* monoclinic SrGa₄O₇ (311̄) in C2/c, O-terminated, with GaO beneath: r²SCAN occupied surface-state level above the bulk VBM 0.74 eV, E_CBM − E_SS (lowest unoccupied surface state) 0.13 eV, direction-averaged surface stress (tensile positive) 0.0 N/m
* trigonal SrAs₂O₆ (101̄0) in P3̄1m, terminated by 2 O, with As beneath: r²SCAN occupied surface-state level above the bulk VBM 0.49 eV, direction-averaged surface stress (tensile positive) 1.3 N/m
* tetragonal LiPN₂ (110) in I4̄2d, N-terminated, with LiP beneath: r²SCAN occupied surface-state level above the bulk VBM 0.50 eV, E_CBM − E_SS (lowest unoccupied surface state) 0.43 eV, direction-averaged surface stress (tensile positive) -0.2 N/m
* orthorhombic ordered Ga₀.₅Al₀.₅N (110) in Pmc2₁, GaAlN₂-terminated, with GaAlN₂ beneath: r²SCAN occupied surface-state level above the bulk VBM 0.33 eV, E_CBM − E_SS (lowest unoccupied surface state) 0.56 eV, direction-averaged surface stress (tensile positive) -1.6 N/m
* monoclinic Ba₂CoSi₂O₇ (010) in C2/c, terminated by 2 Ba, with 2 O beneath: r²SCAN+U occupied surface-state level above the bulk VBM 0.14 eV, direction-averaged surface stress (tensile positive) 0.0 N/m
* tetragonal YScO₂S (100) in P4mm, terminated by half a layer of YO, with ScOS beneath: r²SCAN occupied surface-state level above the bulk VBM 0.60 eV, E_CBM − E_SS (lowest unoccupied surface state) 0.61 eV, direction-averaged surface stress (tensile positive) 0.5 N/m
* orthorhombic Cs₂MnBr₄ (100) in Pnma, Cs-terminated, with 2 Br, Br, Mn and Cs beneath: r²SCAN+U+rVV10 occupied surface-state level above the bulk VBM 0.64 eV, direction-averaged surface stress (tensile positive) 0.0 N/m
* κ-Al₂O₃ (010), O-terminated, with half a layer of O and Al beneath: r²SCAN occupied surface-state level above the bulk VBM 1.07 eV, E_CBM − E_SS (lowest unoccupied surface state) 1.42 eV, direction-averaged surface stress (tensile positive) 1.6 N/m
* LiNb13O33 in C2/m, (100) surface, ending in half a plane of O over Nb, O, half a plane of O, NbO, O, half a plane of O and NbO2: r²SCAN occupied surface-state level above the bulk VBM 0.54 eV, direction-averaged surface stress (tensile positive) 3.3 N/m
* monoclinic C₂H₈Cl₂CuN₄ (001) in C2/c, terminated by H (out of H₃N), with half a layer of H, half a layer of C₂H₄, half a layer of H, CN, Cl, H₂N (out of H₃N) and HN beneath: r²SCAN+rVV10 occupied surface-state level above the bulk VBM 0.17 eV, direction-averaged surface stress (tensile positive) 0.0 N/m
* UH8C14O6 in C2/m, (111) surface, ending in O over H: r²SCAN+rVV10 occupied surface-state level above the bulk VBM 0.20 eV, direction-averaged surface stress (tensile positive) 0.0 N/m
* monoclinic ZnNi₄O₅ (010) in C2/m, ZnNi₄O₅-terminated, with ZnNi₄O₅ beneath: r²SCAN+U occupied surface-state level above the bulk VBM 0.47 eV, E_CBM − E_SS (lowest unoccupied surface state) 1.00 eV, direction-averaged surface stress (tensile positive) 2.3 N/m
* orthorhombic GaAsO₄ (011) in C222₁, terminated by half a layer of O, with O beneath: r²SCAN occupied surface-state level above the bulk VBM 1.27 eV, direction-averaged surface stress (tensile positive) 0.5 N/m
* PbFCl-type NdOCl (103), Cl-terminated, with NdO beneath: r²SCAN (remark: 4f levels left out) occupied surface-state level above the bulk VBM 0.27 eV, E_CBM − E_SS (lowest unoccupied surface state) 0.32 eV, direction-averaged surface stress (tensile positive) 1.1 N/m
* hexagonal La₃NiAlS₇ (101̄0) in P6₃, terminated by half a layer of Ni, with S beneath: r²SCAN occupied surface-state level above the bulk VBM 0.16 eV, E_CBM − E_SS (lowest unoccupied surface state) 0.55 eV, direction-averaged surface stress (tensile positive) -0.1 N/m
* orthorhombic Ba₄B₂ON₄ (001) in Cmce, Ba-terminated, with 2 N beneath: r²SCAN occupied surface-state level above the bulk VBM 0.23 eV, E_CBM − E_SS (lowest unoccupied surface state) 0.49 eV, direction-averaged surface stress (tensile positive) -0.7 N/m
* rhombohedral Ca₄MgTe₅ (101̄4) in R3̄m, terminated by Te (out of CaTe), with Ca (out of CaTe), Te (out of CaTe), Ca (out of CaTe) and MgTe beneath: r²SCAN+rVV10 occupied surface-state level above the bulk VBM 1.00 eV, direction-averaged surface stress (tensile positive) 0.0 N/m
* monoclinic SrTi(PO₄)₂ (100) in C2/m, O-terminated, with O beneath: r²SCAN occupied surface-state level above the bulk VBM 1.37 eV, direction-averaged surface stress (tensile positive) 0.8 N/m
* tetragonal Gd₂Mo₃O₁₂ (101), O-terminated, with O and O beneath: r²SCAN occupied surface-state level above the bulk VBM 0.36 eV, direction-averaged surface stress (tensile positive) 0.7 N/m
* monoclinic FeNF₂ (401̄) in C2/m, F-terminated, with Fe beneath: r²SCAN+U+rVV10 occupied surface-state level above the bulk VBM 0.11 eV, E_CBM − E_SS (lowest unoccupied surface state) 0.29 eV, direction-averaged surface stress (tensile positive) 0.5 N/m
* tetragonal LaVO₄ (110) in I4₁/amd, terminated by 2 O, with LaV beneath: r²SCAN occupied surface-state level above the bulk VBM 0.28 eV, direction-averaged surface stress (tensile positive) 1.4 N/m
* sarcopside-type Ni₃(PO₄)₂ (001) in P2₁/c, Ni-terminated, with O beneath: r²SCAN+U occupied surface-state level above the bulk VBM 0.11 eV, E_CBM − E_SS (lowest unoccupied surface state) 1.28 eV, direction-averaged surface stress (tensile positive) -1.0 N/m
* tetragonal MgGeAs₂ (001) in I4̄2d, terminated by half a layer of As, with MgGe beneath: r²SCAN occupied surface-state level above the bulk VBM 0.13 eV, E_CBM − E_SS (lowest unoccupied surface state) 0.33 eV, direction-averaged surface stress (tensile positive) 1.0 N/m
* γ-MnS in P63mc, (21-30) surface, ending in MnS over MnS: r²SCAN occupied surface-state level above the bulk VBM 0.27 eV, direction-averaged surface stress (tensile positive) 0.1 N/m
* high-pressure clinoenstatite (MgSiO₃), (001) face, O-terminated, with 2 O beneath: r²SCAN occupied surface-state level above the bulk VBM 0.79 eV, E_CBM − E_SS (lowest unoccupied surface state) 0.31 eV, direction-averaged surface stress (tensile positive) 2.2 N/m
* monoclinic BaCr(PO₄)₂ (112̄) in C2/m, O-terminated, with O and 2 O beneath: r²SCAN occupied surface-state level above the bulk VBM 0.17 eV, direction-averaged surface stress (tensile positive) 0.8 N/m
* AgCoS2 in R-3m, (10-14) surface, ending in S over AgCo: r²SCAN occupied surface-state level above the bulk VBM 0.53 eV, direction-averaged surface stress (tensile positive) 0.2 N/m
* orthorhombic Ba₂As₂S₅ (210) in Pca2₁, terminated by half a layer of As₂S₁₀, with AsS beneath: r²SCAN+rVV10 occupied surface-state level above the bulk VBM 0.42 eV, direction-averaged surface stress (tensile positive) 0.1 N/m
* hexagonal Gd2O3 in P-3m1, (10-11) surface, ending in half a plane of O over Gd: r²SCAN occupied surface-state level above the bulk VBM 0.25 eV, E_CBM − E_SS (lowest unoccupied surface state) 0.36 eV, direction-averaged surface stress (tensile positive) 1.7 N/m
* CdGeO3 ilmenite in R-3, (01-12) surface, ending in O over CdO: r²SCAN occupied surface-state level above the bulk VBM 0.38 eV, direction-averaged surface stress (tensile positive) 1.7 N/m
* CaBiVO5 in Pbca, (010) surface, ending in O over Ca: r²SCAN occupied surface-state level above the bulk VBM 0.29 eV, E_CBM − E_SS (lowest unoccupied surface state) 0.13 eV, direction-averaged surface stress (tensile positive) -1.9 N/m
* orthorhombic KNH₂SO₃ (011) in Pbcm, H-terminated, with N, H (out of HO), O (out of HO), O, S, O and 2 K beneath: r²SCAN occupied surface-state level above the bulk VBM 0.12 eV, direction-averaged surface stress (tensile positive) 0.1 N/m